First-principles data

| Formula | Space group | Functional | net magnetic moment (non-collinear calculation) [μB per formula unit] |
|---|---|---|---|
| WMnP2 | No. 194 | r²SCAN, by a search for non-collinear orders | 0.00 |